Computed values

With r²SCAN+rVV10, we obtain for the reaction O-SiI3* + H2O → O-SiI2(OH)* + HI (co-reactant's ligand exchange; following O-H* + SiI4 → O-SiI3* + HI; the grafted Si is bonded to one O of the surface) on α-cristobalite SiO2(101) with 4.9 single silanols per nm² (1.63 nm² cell) (remark: this method missed its lab check on barriers) an activation barrier (from the adsorbed state) of 0.82 eV, a transition-state energy (relative to the separated reactants) of 0.05 eV and a reverse barrier (from the adsorbed products) of 1.01 eV.

Calculations on the reaction Ge-H* + SiH2(NEt2)2 → Ge-SiH2(NEt2)* + HNEt2 (ligand exchange on a hydrogen-ended surface) on dimerized Ge(100)-(2×1), θ(H) = 1 ML, one H on every dimer atom (1.28 nm² surface cell) with HSE06-D3(BJ)//r²SCAN+rVV10 (remark: not checked against measurements; a lower path may exist) yield an activation barrier (from the adsorbed state) of 0.57 eV, a transition-state energy (relative to the separated reactants) of -0.22 eV, a reverse barrier (from the adsorbed products) of 0.42 eV and an overall barrier (largest rise from any state to a later one, desorption included) of 0.57 eV.